Simulation summary

- silver manganese thallium telluride AgMn2TlTe4 (I-42m): MS0 magnetic moment 0.0 μB per atom